Simulation summary

compound & space group & system & functional & remark & result \\
\hline
zinc-blende AlP & F-43m & interstitial C & HSE & - & distance from the C atom to its nearest neighbour, P (charge +2) 1.62 Å; distance from the C atom to its nearest neighbour, P (charge +1) 1.65 Å; distance from the C atom to its nearest neighbour, P (charge 0) 1.70 Å; distance from the C atom to its nearest neighbour, P (charge -1) 1.77 Å; distance from the C atom to its nearest neighbour, P (charge -2) 1.86 Å \\
Hf0.5Zr0.5O2/SiO2/Si(001) stack & - & interface 2, the first interface of SiO2 with Hf0.5Zr0.5O2 & HSE & one small model of the interface; this method missed its lab check & valence band offset (VBM of amorphous SiO2 less that of amorphous Hf0.5Zr0.5O2) -0.37 eV; conduction band offset (CBM of amorphous Hf0.5Zr0.5O2 less that of amorphous SiO2) -1.79 eV \\
sigma-5 (310)[001] symmetric tilt grain boundary in fcc Cu with Sc impurity & - & substituting on the most compressed Cu site, one solute atom per 0.81 nm² & r²SCAN & this method missed its lab check & segregation energy from a substitutional site in bulk Cu (negative if bound) 0.16 eV \\
a-Si3N4 with 4.3 NH2/nm² and 4.3 NH/nm² & - & Mo(C6H6)2 adsorbed on a full inhibitor layer of acetic acid (bound by AcOH + NH2* → C2H3O2* + NH3; 4.3 per nm²), less one molecule per cell,, 1.16 nm² cell, gas at 10 Pa & transition-state theory on ωB97M-V//r2SCAN+rVV10 & not checked against measurements; a structure isn't fully relaxed; one patch of a glass that a learned potential made; the slab has a lower form; with estimated vibrations & log10 of the equilibrium fractional coverage by the intact molecule, ignoring reactions (250 °C) -4.2 \\
wurtzite AlN with Be on 12.5% of the cation sites and Ge on 12.5% of the cation sites & - & stress-free, one quasi-random Al36Be6Ge6N48 cell, single domain & r2SCAN+rVV10 & - & clamped-ion piezoelectric constant e33 -0.49 C/m²; internal-strain part of the piezoelectric constant e33 1.76 C/m²; clamped-ion elastic constant C33 485 GPa \\
H-precovered Si(001)-(2×1), reaction site excepted, with one Ge atom as the nearest non-bonded top-layer neighbour of like type & - & reaction SiH2Cl2(g) → SiH2Cl* + Cl* (dissociative adsorption) at the two atoms of one dimer (bare Si and bare Si), 2.36 nm² cell & transition-state theory on r2SCAN+rVV10 & this method missed its lab check on barriers & log10 of the rate of crossing the barrier in s⁻¹ (from the gas at 1 Torr, per free site, 400 °C) 3.2; log10 of the rate of crossing the barrier in s⁻¹ (from the gas at 1 Torr, per free site, 600 °C) 2.8; log10 of the rate of crossing the barrier in s⁻¹ (from the gas at 1 Torr, per free site, 800 °C) 2.6; log10 of the rate of crossing the barrier in s⁻¹ (from the gas at 1 Torr, per free site, 1000 °C) 2.5; log10 of the rate constant of crossing the barrier in s⁻¹ (from the adsorbed state, 400 °C) 11.5; log10 of the rate constant of crossing the barrier in s⁻¹ (from the adsorbed state, 600 °C) 11.6 \\
elementary step SiHCl3* → SiCl3* + H* on the Si termination of C54-TiSi2(111) at 8.8 nm⁻² Si precoverage & - & 1.36 nm² cell & harmonic transition-state theory on optB88-vdW//rev-vdW-DF2 & the same calculation in rev-vdW-DF2 missed its lab check on clean surfaces' barriers & log10 of the forward rate constant in s⁻¹ (200 °C) 2.6; log10 of the forward rate constant in s⁻¹ (300 °C) 4.2; log10 of the forward rate constant in s⁻¹ (400 °C) 5.4; log10 of the backward rate constant in s⁻¹ (300 °C, per site at unit coverages) 0.0; log10 of the reaction probability per collision from the gas (300 °C) -7.8 \\
SiO2 (amorphous, Si-CH3 coverage 4.1 nm⁻²) & - & etch step (*O)2Si(CH3)2 + HF(g) + H2O(g) → (*O)2SiF(CH3) + CH4(g) + H2O(g) (HF replacing CH3, with H2O as the proton's relay), at the Si that starts bonded to O at 1.64, O at 1.65, C at 1.84 and C at 1.85 Å, whose 1.85 Å bond breaks, 1.45 nm² cell & HSE06-D3(BJ)//r2SCAN+rVV10 & one patch of a glass that a learned potential made; one site of one small amorphous model & theoretical gap of the thin slab with its surface states (before the step) 6.96 eV; highest occupied level of the slab (before the step, relative to vacuum) -7.94 eV; lowest unoccupied level of the slab (before the step, relative to vacuum) -0.98 eV; theoretical gap of the thin slab with its surface states (at the transition state) 6.94 eV \\
a-In–Ga–Zn–O with cation ratio In:Ga:Zn = 1:3:6 & - & O atom (bonded to 1 In and 3 Zn; 3.52 Å from the defect) at interstitial H (charge +1; as a hydroxyl; nearest metals Ga at 2.4 Å, Zn at 2.4 Å, Ga at 2.6 Å, In at 2.9 Å and Ga at 3.1 Å) & r²SCAN & such values missed their lab check; a learned potential made the glass & quadrupole coupling C_Q of ¹⁷O 1.55 MHz; field-gradient asymmetry η 0.34 \\
Al_Hf–V_O pair at the 180° domain wall lying in the (100) plane of the polar o-phase (Pca2₁) of HfO2 & - & with the tetragonal pattern kept and the polar layers in register, charge +1, defect at (0, 0, 0) and (0.25, -0.25, -0.25) of the non-polar parent's cell, 3-fold O site, one defect per 51 Å² of wall & r2SCAN+rVV10 & not checked against measurements; uncorrected for its images' field, which can attract the wall & size of its energy difference between the two domains 0.416 eV \\
the reaction MoO2Cl2* + H* → MoO2Cl* + HCl* on Si-terminated hexagonal MoSi2(10-11) & - & - & rev-vdW-DF2 & this method puts whole depositions too far uphill & reaction energy (each species adsorbed separately) 1.02 eV \\
interstitial H in a-InGaZnO4 cooled at a rate of 270 K ps⁻¹ & - & 168-atom sample no. 7, Fermi level at the conduction band minimum, against ½H2 & r²SCAN & a learned potential made the glass; not checked against measurements; includes a lasting rearrangement of the glass & formation energy at the most stable site (charge -1, as a hydroxyl beside two trapped electrons) 0.53 eV \\
disilicon dinitride oxide (Si2ON2) & Cmc21, #36 & substitutional Re on the Si site (ReSi) & DD-RSH-CAM & spin-orbit coupling matters here, and is left out; less sure for a partly filled d or f shell; a charge may not be stable; the host's gap may be too wide & transition level above valence band (-1/-2) 6.44 eV; transition level below conduction band (-1/-2) 1.67 eV; transition level above valence band (-2/-3) 6.68 eV; transition level below conduction band (-2/-3) 1.43 eV \\
amorphous SiC:H with a hydrogen content of 42 at.% (simulation cell Si40C44H60) & - & one H2 molecule, at one cell's lowest site, centred 2.37 Å from the nearest atom of the undisturbed glass, closest contact H to H 2.11 Å & rev-vdW-DF2 on r2SCAN+rVV10 geometries & not checked against measurements; the glass is a bond-switching model & solution energy (from the free gas, negative if bound) -0.08 eV \\
hydroxylated m-ZrO2(-111) with 4.5 × 10¹⁴ bridging OH/cm² & - & reaction O-H* + Zr(NMe2)4 → O-Zr(NMe2)3* + HNMe2 (Zr(NMe2)4 = tetrakis(dimethylamido)zirconium) at a full inhibitor layer of bis(dimethylamino)dimethylsilane (bound by SiMe2(NMe2)2 + H* → SiC4H12N* + C2H7N; 2.3 per nm²), 1.33 nm² cell, gas at 10 Pa & transition-state theory on r2SCAN+rVV10 & not checked against measurements; from a constrained structure, not a true saddle; the reference layer relaxed to a lower form; with estimated vibrations & log10 of the prefactor of the reaction from the adsorbed state in s⁻¹ (250 °C) 6.8; log10 of the rate constant of the reaction from the adsorbed state in s⁻¹ (250 °C) -41.6 \\
amorphous ternary oxide containing indium and zinc in a mole ratio of 1 to 1 & - & O atom (bonded to 2 In and 1 Zn; 3.37 Å from the defect) at an O vacancy holding one H (charge -1; as H on metal; the missing O was bonded to 3 In and 1 Zn; nearest metals In at 1.7 Å, In at 2.3 Å, In at 2.5 Å, In at 2.5 Å and Zn at 3.5 Å) & HSE06 on r2SCAN geometries & such values missed their lab check; a learned potential made the glass; it may ionize in a larger cell; metals trap two of the electrons, and in HSE06 such forms are almost never as stable as charge +1 & quadrupole coupling C_Q of ¹⁷O 4.19 MHz \\
the gas-phase dissociative ionization e⁻ + ZnEt(CF3) → ZnEt + CF3⁺ + 2 e⁻ & - & - & r2SCAN-D4//ωB97X-D3(BJ) & not checked against measurements & thermochemical threshold energy at 0 K 12.04 eV \\
Al3Ti & I4/mmm & interstitial Al, D022 structure & RPBE + defect scattering theory & not checked against measurements; a host atom left its site as it relaxed & residual resistivity in the dilute limit (averaged over directions) 6.29 μΩ cm per at.% \\
gaseous W(C2H4)(CO)4 & - & name: tetracarbonyl(ethylene)tungsten & binary-encounter-Bethe (BEB) theory on Hartree-Fock orbitals with an ωB97M-V threshold & not checked against measurements; Hartree-Fock's electronic state may differ from DFT's & total electron-impact ionization cross section at 50 eV 18.5 Å²; total electron-impact ionization cross section at 70 eV 20.2 Å²; total electron-impact ionization cross section at 100 eV 20.2 Å²; total electron-impact ionization cross section at 200 eV 16.8 Å²; total electron-impact ionization cross section at 500 eV 10.2 Å²; total electron-impact ionization cross section at 1000 eV 6.31 Å² \\
NbC & Fm-3m & Cu migration by the vacancy mechanism, on C's site, paired with a vacancy of C & PBEsol on r2SCAN geometries & the same calculation in r2SCAN missed its lab check; the ideal crystal is unstable in this method & activation energy of diffusion at a fixed vacancy concentration 2.75 eV \\
wurtzite Al0.83Sc0.17N alloyed with La at 8.33% of the cation sites & - & stress-free, one quasi-random Al36Sc8La4N48 cell, lowest unconstrained path found for polarization reversal in 48 formula units & HSE06 on r2SCAN+rVV10 geometries & not checked against measurements & switching barrier 50.5 meV per formula unit \\
amorphous HfO2 on amorphous Al2O3 & - & Hf atom (bonded to 7 O at 2.04 to 2.61 Å; 3.4 Å into the amorphous HfO2 from the interface) in a stack & PBEsol ΔSCF on HSE06 geometries & atoms' shifts narrowly missed their lab check; one small model of the interface; the frozen core made Hf's shifts 21% too large in test molecules & core-level Hf 4f binding-energy shift (relative to the mean line inside the amorphous HfO2) 0.23 eV; initial-state part of the Hf 4f shift (relative to the mean line inside the amorphous HfO2) 0.22 eV; final-state (screening) part of the Hf 4f shift (relative to the mean line inside the amorphous HfO2) 0.01 eV \\
gas-phase diatomic PbCl dissociating to Pb + Cl & - & - & ωB97M-V//ωB97X-D3(BJ) & not checked against measurements; an atom's spin-orbit lowering may be too small & bond dissociation energy at 0 K 3.30 eV \\
Ge(100)-(2×1), with one SH and one H on each dimer, and every SH on the same side of the row & - & etch step (*Ge)2(*GeH)Ge(SH) + HF(g) + HF(g) → (*Ge)2(*GeH)GeF + HF(g) + H2S(g) (HF replacing SH, with a second HF as the proton's relay), at a site where one Ge atom starts bonded to S at 2.26, Ge at 2.45, Ge at 2.46, Ge at 2.50 Å, 1.28 nm² cell & r2SCAN+rVV10 & - & zero-point correction to the activation barrier (from the adsorbed state) -0.05 eV; zero-point correction to the transition-state energy (relative to the separated reactants) 0.10 eV; zero-point correction to the co-adsorption energy of both molecules before reaction 0.15 eV; zero-point correction to the reaction energy (from the separated reactants to the separated products) -0.05 eV \\
the reaction CHCHC(O)CHCHCCH* → CHCHC(O)CHCHC* + CH* on Mo(110) & - & - & harmonic transition-state theory on optB88-vdW//rev-vdW-DF2 & the same calculation in rev-vdW-DF2 missed its lab check on barriers & log10 of the forward rate constant in s⁻¹ (200 °C) 6.1; log10 of the forward rate constant in s⁻¹ (300 °C) 7.3; log10 of the forward rate constant in s⁻¹ (400 °C) 8.2; log10 of the backward rate constant in s⁻¹ (300 °C, per site at unit coverages) 2.1 \\
amorphous Al2O3 surface at a coverage of 7.2 OH per nm² & - & C atom (bonded to 2 H and 2 C; one of 2 alike) of intact adsorbed BuOH, coverage 0.90 per nm² & r2SCAN ΔSCF on r2SCAN+rVV10 geometries & one small patch, and a learned potential made the glass; the surface is metastable, as it has a lower form & core-level C 1s binding energy (from the vacuum level of the adsorbate-free surface, calibrated to one measured line) 290.37 eV \\
Al-for-Mo substitution in a freestanding 2H-phase MoSe2 monolayer & - & - & HSE & such values missed their lab check & transition level above valence band (+1/0) -0.04 eV; transition level below conduction band (+1/0) 2.02 eV; transition level relative to the vacuum level (+1/0) -5.76 eV; transition level above valence band (0/-1) 1.12 eV; transition level below conduction band (0/-1) 0.86 eV; transition level relative to the vacuum level (0/-1) -4.60 eV \\
Ru(0001)-p(2×2)-O (θ = 1/4, hcp sites) & - & C atom (bonded to 2 H and 2 C) of intact adsorbed (2,4-dimethylpentadienyl)(ethylcyclopentadienyl)ruthenium, coverage 0.99 per nm² & r2SCAN on r2SCAN+rVV10 geometries & - & Bader charge of C (ground state) 0.04 e \\
P-for-Sn substitution in a freestanding 1T-phase SnS2 monolayer & - & - & r2SCAN+rVV10+SOC & such values missed their lab check & transition level above valence band (+2/+1) -0.80 eV; transition level below conduction band (+2/+1) 2.75 eV; transition level relative to the vacuum level (+2/+1) -7.91 eV; transition level above valence band (+1/0) 1.00 eV; transition level below conduction band (+1/0) 0.96 eV; transition level relative to the vacuum level (+1/0) -6.11 eV \\
gaseous SnH2Br⁻ & - & singlet, anion of: bromodihydridotin & ωB97X-D3(BJ) & - & Hirshfeld charge on the Sn atom -0.18 e; Hirshfeld charge on each H atom -0.18 e; Hirshfeld charge on the Br atom -0.45 e \\
2H-aluminum nitride & - & substitutional Ag on the Al site (AgAl), charge -2, no free-carrier scattering, 1e20 defects/cm³ & r2SCAN + T-matrix and Boltzmann transport & this method missed its lab check on dopants that give free carriers; the defect's scattering is probably a little low & mean phonon-defect scattering rate from the force-constant change alone (2 THz) 0.53 ns⁻¹; mean phonon-defect scattering rate from the force-constant change alone (3 THz) 3.7 ns⁻¹; mean phonon-defect scattering rate from the force-constant change alone (4 THz) 51 ns⁻¹; mean phonon-defect scattering rate from the force-constant change alone (6 THz) 100 ns⁻¹; mean phonon-defect scattering rate from the force-constant change alone (8 THz) 140 ns⁻¹; mean phonon-defect scattering rate from the force-constant change alone (12 THz) 140 ns⁻¹ \\
rutile TiO2 with 2 Al for Ti and 1 O vacancy in 8 formula units & - & lowest arrangement found, (001) film at +2% biaxial strain, space group Cm & r2SCAN+rVV10 & not checked against measurements & mean bond length of Al 1.884 Å; shortest bond of Al 1.779 Å; effective coordination number of Al 5.4; largest displacement of Al from its ideal site 0.29 Å; mean bond length of Ti 1.931 Å; shortest bond of Ti 1.740 Å \\